rev-vdW-DF2//r2SCAN+rVV10 predicts that the reaction HCl(g) → HCl(surface, split or whole) on clean p(2×2)-reconstructed Ge(100) surface with asymmetric (buckled) dimers after uptake of 3.1 HCl/nm² (surface unit cell of 1.28 nm²) (remark: r2SCAN+rVV10 missed its lab check on metals) has a ΔE$_r$ averaged over coverage from 0 to this value of -1.60 eV and a mean ΔE$_{rxn}$ from 1.6 nm⁻² up to this coverage of -1.61 eV.
PBEsol on HSE06 geometries gives N on Si's site next to a vacancy of Si in diamond cubic Si (Fd-3m) (charge 0, spin 1/2, about Cs symmetry, nucleus: Si with 4 Si at 2.36 Å, 5.92 Å from the atom with the most spin, mean of 2 alike) (remark: the isotropic part lacks core polarization) an isotropic part of the ²⁹Si hyperfine tensor of -13.0 MHz and an axial spin-dipolar term b of the ²⁹Si A-tensor (A∥ = a$_{iso}$ + 2b) of -2.02 MHz.
HSE06-D3(BJ)//r2SCAN+rVV10 gives the reaction O-H* + HfCp2Me2 → O-Hf(C5H5)2Me* + CH4 (HfCp2Me2 = bis(cyclopentadienyl)dimethylhafnium) on beta-Si$_3$N$_4$ (0001) with 6.0 OH and 6.0 NH groups per nm² (1.50 nm² surface unit cell) (remark: not checked against measurements; the slab has a lower form) a ΔE, separated reactants → adsorbed products of -2.72 eV, an overall energy change of reaction from isolated reactants to isolated products of -2.53 eV and an energy required to desorb the gaseous product of 0.19 eV.
ωB97M-V//ωB97X-D3(BJ) predicts that the gas-phase ion-pair formation e⁻ + Se(tBu)Cl → SeCl⁻ + tBu⁺ + e⁻ (remark: not checked against measurements) has a thermochemical threshold at 0 K of 6.73 eV.
ωB97M-V//ωB97X-D3(BJ) gives gaseous FeF3⁺ (cation of: iron trifluoride) a ground-state 2S + 1 value of 5.
DD-PBE0 on HSE06 geometries gives Cu on Si's site in zinc-blende SiGe (F-43m) (an ordered alloy, charge -2, spin 1/2, about Cs symmetry, nucleus: Cu with 4 Ge at 2.32 to 2.36 Å, part of the defect, 2.36 Å from the atom with the most spin) (remark: transition-metal guests' couplings missed their lab check; much of the isotropic part may be the PAW potential's error; the orbital term is left out, and may be large) a Fermi contact contribution to the ⁶³Cu hyperfine coupling of -29.1 MHz.
scalar-relativistic CCSD(T) predicts that the isolated neutral Br–Cd diatomic system (lowest state found, head-on (180° c.m. scattering), c.m. energies) (remark: not checked against measurements) has a r$_{min}$ at 1000 eV of 0.662 Å and a r$_{min}$ at 3000 eV of 0.4694 Å.
r2SCAN on r2SCAN+rVV10 geometries predicts that a surface Sn atom (bonded to 5 O, and to Cl of the adsorbate; 1.3 Å below the adsorbate-free surface's top heavy atom; one of 2 alike) beside the adsorbed product of the step MoO2Cl2 → MoO2Cl* + Cl* on clean rutile SnO$_2$(110) (areal coverage of 0.78 per square nanometer) (remark: the product may have lower forms) has a ground-state QTAIM charge of Sn of 2.47 e, a final-state partial charge on Sn from Bader analysis, including the charge of the core hole of 2.74 e and a difference between the highest and lowest initial-state Sn 3d5/2 shifts of like atoms of 0.28 eV.
r2SCAN-D4//ωB97X-D3(BJ) gives the silyl-transfer reaction Ta(CH$_3$)$_3$Cl$_2$ + SiH$_4$ → Ta(SiH$_3$)(CH$_3$)$_2$Cl$_2$ + CH$_4$ in the gas phase (remark: not checked against measurements) a Δ‡H at 298 K (singlet PES, referenced to separated reactants) of 111.9 kJ/mol.
rev-vdW-DF2 predicts that CH3CHCH2 adsorbed on Si-terminated C49-TiSi2(021) (axes a < c < b) (remark: this method missed its lab check on binding energies) has a harmonic free energy of adsorption at 10 Pa and 200 °C of 0.21 eV, a harmonic free energy of adsorption at 10 Pa and 300 °C of 0.48 eV and a harmonic free energy of adsorption at 10 Pa and 400 °C of 0.75 eV.
PBEsol on rescaled r2SCAN geometries gives a freestanding 0.86-nm-diameter nanowire oriented along the [111] direction of W (Im$\bar{3}$m) (10 atoms per unit cell) (remark: not checked against measurements) a formation energy per atom relative to the parent bulk crystal at 0 K of 1.804 eV/atom and a (E − E$_{bulk}$)/A at 0 K (A the nominal surface area) of 3.93 J/m².
r2SCAN gives Cl on O's site in amorphous InGaZnO4 (cooled at 3 K/ps) (at an O site originally bonded to Ga at 1.88 Å, Zn at 2.02 Å, Zn at 2.10 Å, In at 2.29 Å) (remark: a learned potential made the glass; not checked against measurements; one site in one model; includes a lasting rearrangement of the glass) an energy change on filling the oxygen vacancy from ½Cl$_2$ (charge 0 before and +1 after, Fermi level at the conduction band edge, negative if favourable) of -2.60 eV and an energy change on filling the oxygen vacancy from ½Cl$_2$ (charge +2 before and +1 after, Fermi level at the conduction band edge, negative if favourable) of -1.90 eV.
HSE06 ΔSCF on r2SCAN+rVV10 geometries predicts that a C atom (bonded to O and 2 C, and to O of the surface) of intact adsorbed acetone on hydroxylated monoclinic HfO$_2$($\bar{1}$11) surface (2.3 terminal OH/nm², 2.3 bridging OH/nm²) (areal coverage of 0.76 per square nanometer) (remark: not checked against measurements; a bond of the surface opens) has a core-level C 1s binding-energy shift (relative to C bonded to O and 2 C in gaseous acetone) of -0.48 eV.
RPBE + defect scattering theory gives F substituting for Si in NiSi (Pnma) (remark: not checked against measurements) an average residual resistivity per at.% over crystal directions, dilute limit of 28.5 μΩ cm per at.%.
r2SCAN+rVV10//rev-vdW-DF2 gives the Langmuir–Hinshelwood step acac(a) + CH$_3$OH(a) → Hacac(a) + CH$_3$O(a) over Rh(111) (Hacac: acetylacetone (enol), acac: acetylacetonate) (remark: the same calculation in rev-vdW-DF2 missed its lab check; a lower minimum lies just before the saddle; the slab's lower magnetic state isn't used) a transition-state energy relative to the separately adsorbed reactants of 0.20 eV.
DD-RSH-CAM predicts that As in an interstitial position in Si$_2$CN$_4$ (Aea2) (remark: a lower state may be missing; this method missed its lab check) has a trap level E$_t$ − E$_v$ (3+/2+) of 1.63 eV, a trap depth E$_c$ − E$_t$ (3+/2+) of 5.84 eV, a trap level E$_t$ − E$_v$ (2+/+) of 2.32 eV, a trap depth E$_c$ − E$_t$ (2+/+) of 5.15 eV, a trap level E$_t$ − E$_v$ (+/0) of 3.28 eV and a trap depth E$_c$ − E$_t$ (+/0) of 4.19 eV.
B2GP-PLYP-D3(BJ)//ωB97X-D3(BJ) gives CFBr⁺ formation from gas-phase CFClBr (e⁻ + CFClBr → CFBr⁺ + Cl + 2e⁻) (remark: not checked against measurements) a thermochemical threshold at 0 K of 12.31 eV.
PBEsol gives Ba2MgIr4Ge4 (Cmcm) (r2SCAN structure, axes b < a < c) a ρλ along the a axis at constant λ of 25.4 ×10⁻¹⁶ Ω m², a ρ₀λ product along b (constant mean free path approximation) of 150 ×10⁻¹⁶ Ω m², a ρ₀λ product along c (constant mean free path approximation) of 23.3 ×10⁻¹⁶ Ω m² and a ρλ (constant λ, from direction-averaged σ) of 33.7 ×10⁻¹⁶ Ω m².
LAK gives Zr$_3$Rh$_5$ (Cmcm) (r²SCAN geometry, b < c < a setting) a G/A (ballistic) across (001) of 0.274 ×10¹⁵ S/m², a G/A (ballistic) across (100) of 0.311 ×10¹⁵ S/m², a G/A (ballistic) across (010) of 0.285 ×10¹⁵ S/m², a G/A (ballistic) across (110) of 0.295 ×10¹⁵ S/m², a G/A (ballistic) across (101) of 0.308 ×10¹⁵ S/m² and a G/A (ballistic) across (011) of 0.283 ×10¹⁵ S/m².
rev-vdW-DF2 predicts that CH$_3$N_ads on molybdenum (321) has a shortest N–Mo bond length between adsorbate and surface of 2.05 Å, a d(C–H) in the adsorbate of 1.10 Å and a d(C–N) in the adsorbate of 1.47 Å.
ωB97X-D3(BJ) gives gaseous YCl3(AsH3)⁺ (doublet, cation of: (arsine)trichloroyttrium) a Hirshfeld charge on Y of 0.91 e, a per-atom Cl Hirshfeld charge of -0.17 e, a Hirshfeld charge on the arsine ligand of 0.59 e, a Hirshfeld spin population on the Y atom of 0.02, a spin population (Hirshfeld) of each chlorine atom of 0.12 and a Hirshfeld spin population on the arsine ligand of 0.61.
r2SCAN+rVV10 gives the reaction Ru(dmbd)(CO)3 → Ru(dmbd)(CO)2* + CO* (Ru(dmbd)(CO)3 = tricarbonyl(2,3-dimethylbutadiene)ruthenium) at a full inhibitor layer of aniline (bound by aniline → C6H6N* + ½ H2; 4.5 per nm²) on TiN(100) (clean surface) (1.78 nm² surface unit cell) (remark: not checked against measurements; from a constrained structure, not a true saddle; its electronic state is in doubt; the inhibitors move aside, over an unknown barrier) an apparent activation energy relative to the separated reactants of 3.39 eV, an activation barrier relative to the adsorbed state of 3.83 eV and a transition-state destabilization by the inhibitor (positive if raised), inhibited minus uninhibited surface at their respective best sites of 4.38 eV.
r2SCAN-D4//ωB97X-D3(BJ) predicts that the gas-phase dissociative electron attachment e⁻ + HfCl2(OH) → HfCl2⁻ + OH (remark: not checked against measurements) has a thermochemical threshold at 0 K of 4.58 eV.
r2SCAN predicts that Pd at the coincidence-site interface joining Mo(001) to TiN(001) (substituting on the most open Mo site, one solute atom per 0.79 nm², matched at 8:9 surface cells, rotated by 45°, TiN strained by -0.7% and -0.7%) (remark: not checked against measurements; an idealized interface, with no sites tried inside the TiN) has a ΔE$_{seg}$ (bulk Mo substitutional reference, negative = exothermic segregation) of -0.49 eV.